formula & system & theory & remark & reaction enthalpy at 298 K [eV] \\
\hline
the reaction Ru(CH2CHCHCH2)(PhEt)(g) → Ru(s) + PhEt(g) + CH2CHCHCH2(g) & PhEt: ethylbenzene & ωB97M-V with measured sublimation enthalpies & this method missed its lab check & -1.10 \\